Computed values

clean tungsten (110) surface, reaction [C2H5S]* + Hf(NMe2)4 → NMe2* + [C2H5S]Hf(NMe2)3 (Hf(NMe2)4 = tetrakis(dimethylamido)hafnium) at a full inhibitor layer of diethyl sulfide (bound by Et2S → C2H5S* + C2H5*; 2.7 per nm²), less one molecule per cell,, 1.48 nm² supercell
functional: r2SCAN+rVV10
remark: not checked against measurements
energy change of reaction from isolated reactants to adsorbed products: 0.01 eV
ΔE_rxn (separated reactants → separated products): 0.94 eV

layered hexagonal (held flat) AlN with Cr on 33.3% of the cation sites, stress-free, one quasi-random Al32Cr16N48 cell
functional: r2SCAN+rVV10
remark: not checked against measurements; a structure has almost no gap, so the k-mesh may be too coarse; an electronic state is unsure; sensitive to the k-mesh or electronic state
energy above the wurtzite phase: 22.2 meV per formula unit